trigonal Sn₂GeSTe₂ (space group P3m1, trigonal) by GGA-PBEsol -> elastic stiffness coefficient c33 53.73 GPa, elastic stiffness coefficient c44 38.55 GPa, Poisson's ratio ν_H in the Hill approximation 0.240, longitudinal acoustic velocity (polycrystalline average) 3.621 km s⁻¹, isotropic aggregate V_S 2.117 km s⁻¹, Θ_D (elastic) 233.6 K
tetragonal In₅P₄As (space group I4̄m2, tetragonal) by GGA-PBE -> elastic stiffness coefficient c33 83.20 GPa, elastic stiffness coefficient c44 39.30 GPa, Poisson's ratio ν_H in the Hill approximation 0.277, empirical Vickers hardness estimate 4.521 GPa, longitudinal acoustic velocity (polycrystalline average) 4.520 km s⁻¹, isotropic aggregate V_S 2.512 km s⁻¹
rhombohedral Sc₃In₂N₅ (space group R3̄m, rhombohedral) by DFT-LDA -> elastic stiffness coefficient c33 392.8 GPa, elastic stiffness coefficient c44 101.2 GPa, Poisson's ratio ν_H in the Hill approximation 0.255, longitudinal acoustic velocity (polycrystalline average) 7.770 km s⁻¹, isotropic aggregate V_S 4.457 km s⁻¹, Θ_D (elastic) 655.0 K
trigonal Ba₅Ta₂Nb₂O₁₅ (space group P3̄m1, trigonal) by GGA-PBEsol -> elastic stiffness coefficient c33 189.0 GPa, elastic stiffness coefficient c44 52.55 GPa
rhombohedral Ga₂Al₃P₄As (space group R3m, rhombohedral) by GGA-PBEsol -> elastic stiffness coefficient c33 163.6 GPa, elastic stiffness coefficient c44 40.98 GPa, Poisson's ratio ν_H in the Hill approximation 0.263, empirical Vickers hardness estimate 7.071 GPa, longitudinal acoustic velocity (polycrystalline average) 6.599 km s⁻¹, isotropic aggregate V_S 3.742 km s⁻¹
TaNbN (space group P31m) by GGA-PBEsol -> elastic stiffness coefficient c33 472.9 GPa, elastic stiffness coefficient c44 165.6 GPa, Poisson's ratio ν_H in the Hill approximation 0.282
GeSi5C5Sn (space group P3m1) by GFN1-xTB (tight binding) -> elastic stiffness coefficient c33 340.5 GPa, elastic stiffness coefficient c44 67.52 GPa
rhombohedral CaAg (space group R3̄m, rhombohedral) by DFT-LDA -> elastic stiffness coefficient c33 94.71 GPa, elastic stiffness coefficient c44 21.73 GPa, Poisson's ratio ν_H in the Hill approximation 0.299, longitudinal acoustic velocity (polycrystalline average) 3.968 km s⁻¹, isotropic aggregate V_S 2.124 km s⁻¹, Θ_D (elastic) 249.2 K
tetragonal HfTi₂N₃ (space group I4/mmm, tetragonal) by GGA-PBEsol -> elastic stiffness coefficient c33 579.4 GPa, elastic stiffness coefficient c44 144.1 GPa, Poisson's ratio ν_H in the Hill approximation 0.237, longitudinal acoustic velocity (polycrystalline average) 7.807 km s⁻¹, isotropic aggregate V_S 4.586 km s⁻¹, Θ_D (elastic) 699.4 K
tetragonal Zn₄ZrP₂As₂ (space group P4/mmm, tetragonal) by GGA-PBEsol -> elastic stiffness coefficient c33 173.3 GPa, elastic stiffness coefficient c44 24.62 GPa